Compound & Space group & Case & Theory & Remark & Electronic density of states near the Fermi level (within about 0.2 eV) [states/eV per atom] \\
\hline
SnCuO2 & P4mm & sheet, 1 layer & r²SCAN+D3(BJ) & doubtful & 0.213 \\
PtGe$_2$ (platinum digermanide) & Pnnm, no. 58 & - & revPBE & - & 0.338 \\
titanium niobium molybdenum nitride TiNb$_2$MoN$_4$ & P-6m2, no. 187 & (11-20) surface, 4.4 Å thick & r²SCAN & - & 0.464 \\
(110) D03 Mn$_3$Ga surface & - & 4.0 Å thick & r²SCAN & not the ground state; doubtful: the cells may be in different spin or electronic states, so their differences needn't come from the stated change & 0.641 \\